Computed values

Compound; Symmetry; Case; Method; Remark; Result
clean Si(001)-2×1 with −1.5% in-plane biaxial strain; -; "reaction Al (second layer) + Si (top layer) → Al (top layer) + Si (second layer) (direct exchange between the top two layers; the two bonded atoms swap places directly, with no adatom or vacancy to help), periodic surface cell, 2.29 nm²"; RPBE//r2SCAN+rVV10; "not checked against measurements; the reference surface relaxed to a lower form"; "reaction energy, E(products) − E(reactants) -0.38 eV; reaction energy to the product, at the best site found -0.48 eV"
non-crystalline In–Ga–Zn oxide with [In]:[Ga]:[Zn] = 1:1:4; -; "Zn atom (bonded to 4 O; 3.77 Å from the defect) at an O vacancy holding one H (charge +1; as H on metal; the missing O was bonded to 4 Zn; nearest metals Zn at 2.0 Å, Zn at 2.0 Å, Zn at 2.0 Å, Zn at 3.0 Å and Zn at 3.4 Å)"; LAK on r2SCAN geometries; "such values missed their lab check; a learned potential made the glass"; ⁶⁷Zn quadrupole coupling constant (C_Q) 20.6 MHz
decomposition of surface-bound Ni(CH2CHCH2)2 to surface-bound Ni(CH2CHCH2)(CH2CHCH) and hydrogen adatom on Ni(111); -; -; harmonic transition-state theory on r2SCAN+rVV10//rev-vdW-DF2; "the same calculation in rev-vdW-DF2 missed its lab check on barriers; it probably has a faster way to split"; "log10 kf(200 °C) in s⁻¹ 8.9; log10 kf(300 °C) in s⁻¹ 9.7; log10 kf(400 °C) in s⁻¹ 10.3; log10(k_rev/s⁻¹) at 300 °C, per site at unit coverages 4.0; log10 of the reaction probability per gas-surface collision at 300 °C 0.0"
CH3CH2OH* → CH3CH2O* + H* on Ir(111) precovered with 11.6 F/nm²; -; cell cross-section 1.03 nm^2; r2SCAN+rVV10//rev-vdW-DF2; "the same calculation in rev-vdW-DF2 missed its lab check on clean surfaces' barriers; any barrier to entering the layer is left out"; transition-state level on the energy profile, with the gas-phase reactant as zero -0.80 eV
a rearranged form of amorphous SiO2 with OH, after replacing 1.4 OH per nm² by Cl; -; 1.45 nm² cell; r2SCAN+rVV10; one patch of a glass that a learned potential made; "VBM of the upper half of the slab vs. vacuum -8.24 eV; local LUMO energy in the slab's upper half (vacuum level as zero) -1.84 eV"
Si; -; N_Si, +1 charge state, 1 × 10²⁰ defects per cm³, excluding phonon scattering by free carriers; r2SCAN + T-matrix and Boltzmann transport; this method missed its lab check on dopants that give free carriers; "decrease in the lattice contribution to the thermal conductivity at 300 K 26 %; additional thermal resistivity at 300 K 2.1 m K/kW"
the reaction TiI4(g) + 8 SiH3Cl(g) → TiSi2(s) + 4 SiCl2(g) + 2 SiI2(g) + 12 H2(g); -; -; CCSD(T) with measured sublimation enthalpies and rev-vdW-DF2's formation energy of the solid; -; reaction enthalpy ΔH at T = 298 K 7.95 eV
baddeleyite-type HfO2; -; nearest-neighbor Si_Hf–O_i pair, charge -1, spin 1/2, about C1 symmetry, nucleus: O with 3 Hf at 2.00 to 2.14 Å and 1 O at 2.26 Å, 3.64 Å from the atom with the most spin; r2SCAN on HSE06 geometries; "this charge is never the stable one; in a test radical the isotropic part was over 25% off the all-electron value"; "isotropic ¹⁷O HFCC -8.34 MHz; A_dip(¹⁷O) (A∥ = A_iso + 2A_dip) -7.40 MHz"
InGaZnO4 in a low-density amorphous state at 5.24 g/cm³; -; In atom (bonded to 5 O at 2.10 to 2.23 Å), defect-free, melt-quenched sample 4; LAK on r2SCAN geometries; "such values missed their lab check, which had only other elements; a learned potential made the glass"; indium-115 quadrupolar coupling C_Q 309 MHz
rutile SnO2; P42/mnm; interstitial H, charge +1, Cs symmetry, local vibrational mode: the 2nd highest of 3, a bend or wag of H across its bond to O; DFT (r2SCAN); -; "harmonic frequency 1170 cm^-1; harmonic vibrational frequency of the deuterated defect (H → D) 850 cm^-1; harmonic vibrational frequency with ¹⁸O substituted for ¹⁶O at an O site 0.99 Å from the defect H atom 1168 cm^-1"
Co(PF2)(PF3)2 on Al/Co-terminated CoAl(110); -; -; RPBE//rev-vdW-DF2; "the same calculation in rev-vdW-DF2 missed its lab check; the program warned about an electronic state"; formation energy w.r.t. Co(s) + HF(g) + PH3(g) + H2(g) -4.81 eV
aqueous reaction Al(OH)2(H2O)-OSi(OH)3 + F⁻ (Al–O cleavage, Al silicate cluster model); -; 1 M etchant, 3 more waters treated explicitly, bond from the metal to the incoming group forms first; r2SCAN-D4/SMD//B3LYP-D4; "this method missed its lab check; in ωB97M-V/SMD it lies below a neighboring minimum, so is no barrier from that side; includes the metal's uptake of water; the metal may hold too few waters; forms with a further bridge, which can be much lower, were left out"; relative Gibbs energy of TS3 (Al-O scission, 25 °C, separated reactants = 0) -21.6 kJ/mol
HfCl4 adsorbed on GaN(0001), with three F for every four top Ga atoms; -; coverage 0.95 per nm², intact; r2SCAN+rVV10; "the slab has an unscreened polarization field; a bond of the surface opens"; "length of the shortest adsorbate-to-surface Cl-Ga bond 2.34 Å; length of the shortest adsorbate-to-surface Hf-F bond 2.07 Å; largest change in Hf–Cl bond distance upon adsorption 0.330 Å"
BN* dissociation to B* and N* on the Ni/Si-terminated NiSi(111) surface; -; -; harmonic transition-state theory on r2SCAN+rVV10//rev-vdW-DF2; "the same calculation in rev-vdW-DF2 missed its lab check on barriers; a lower minimum than the products' lies just after the saddle; the barrier may be far too high, as the path may not begin at the reactant's lowest pose"; log10(k_rev/s⁻¹) at 300 °C, per site at unit coverages 2.2
α-AlF3(01-12), five-coordinated site; -; reaction Al* + F* + Hacac(g) → Al(acac)* + HF(g) at a top Al atom (originally bonded to 5 F), 1.92 nm^2 surface supercell; HSE06-D3(BJ)//r2SCAN+rVV10; not checked against measurements; reaction energy of the ligand's uptake -1.20 eV
Ca-substituted wurtzite ZnO (25% cation-site substitution); -; no applied stress, one SQS realization with cell contents Zn36Ca12O48, uniformly poled (one domain); DFT (PBEsol); the same calculation in r2SCAN+rVV10 missed its lab check; "piezoelectric modulus d33 33.1 pm/V; piezoelectric modulus d31 -13.9 pm/V; piezoelectric modulus d15 -12.7 pm/V; substrate-clamped piezoelectric response d33,f along c 12.85 pm/V"
C2/m β-Ga2O3 as a free-standing (001) film of 6 cation layers; -; indexed on a 12.2 × 3.0 × 5.8 Å cell, 2×1 cell, with 1 × (O added as a peroxide) on each face per 37 Å² cell; r2SCAN+rVV10; not checked against measurements; "surface formation energy (mean of both faces, relative to the crystal and free O2 at 0 K) 1.71 J/m2; energy relative to the bulk β (C2/m) phase and free O2 at 0 K 330.9 meV per cation; peroxide formation energy per added O, referenced to the clean slab and O2 (negative = exothermic) -0.377 eV; absolute value of the vacuum-level discontinuity across the film 0.00 eV; ionisation potential shift relative to the clean slab (measured from the bulk valence band maximum, averaged over the two faces) -1.77 eV"
polar orthorhombic (Pca21) ZrO2 with La on 12.5% of the cation sites, Ce on 6.25% of the cation sites and compensating vacancies on 3.12% of the O sites; -; stress-free, one quasi-random Zr26La4Ce2O62 cell; hybrid DFT (HSE06); the polar phase is strongly distorted; "mean static relative permittivity at constant strain 29.9; long-axis (a) static dielectric constant, strain-clamped 25.0; ε22^S (static) 29.8; clamped static relative permittivity along the polar axis c 35.1"
non-crystalline In–Ga–Zn oxide with [In]:[Ga]:[Zn] = 1:2:1; -; O atom (of those within 4 Å) whose 1s level changes most at an O vacancy holding one H (charge +1); LAK on r2SCAN geometries; "such values missed their lab check; a learned potential made the glass; some sites include a lasting rearrangement of the glass"; "mean magnitude of the ¹⁷O quadrupolar coupling constant C_Q over 12 sites 4.34 MHz; ¹⁷O NMR quadrupolar coupling magnitude abs(C_Q), lowest of 12 sites 1.69 MHz; ¹⁷O C_Q magnitude (max of 12 sites) 6.21 MHz; 1σ width of the distribution of oxygen-17 quadrupolar coupling (C_Q) magnitudes over 12 sites 1.58 MHz"
polar orthorhombic (Pca21) ZrO2 with Mg on 3.12% of the cation sites and compensating vacancies on 1.56% of the O sites; -; (001) film at +1% biaxial strain, one quasi-random Zr31MgO63 cell, uniform polarization reversal with the polar and spacer layers swapping roles; DFT (r2SCAN); not checked against measurements; "energy of the polarization-reversed state with respect to the starting state, for a fixed dopant arrangement 15.0 meV per formula unit; Psp (half the switching charge along c) 43.4 μC/cm²"
single indium atom substituted into the niobium lattice 4.6 Å beneath the (110) face; -; -; rev-vdW-DF2; this method missed its lab check on pure metals; ΔE_sub (In from InH3(g) − 3/2 H2(g), Nb to Nb(s)) -2.26 eV
non-crystalline In-Ga oxide of metal composition In:Ga = 3:1; -; O atom (bonded to 4 In at 2.18 to 2.34 Å), defect-free, melt-quenched sample 1; HSE06 on r2SCAN geometries; "such values missed their lab check; a learned potential made the glass"; ¹⁷O QCC (C_Q) 2.86 MHz
La4Si4I3; C2/m; r2SCAN structure, axes b < c < a; DFT (r2SCAN); without dispersion, so weakly bound layers or chains may lie too far apart; resistivity × mean free path (constant MFP, based on direction-averaged conductivity) 76.2 ×10⁻¹⁶ Ω m²
the reaction SiCl3* → SiCl2* + Cl* on Sc/Si-terminated ScSi(010) (axes c < a < b); -; -; r2SCAN+rVV10//rev-vdW-DF2; "the same calculation in rev-vdW-DF2 missed its lab check; the program warned about an electronic state; the saddle has no imaginary mode on a rigid slab; the barrier may be too low, as DFT didn't follow the whole path"; forward activation barrier from the adsorbed reactant 0.01 eV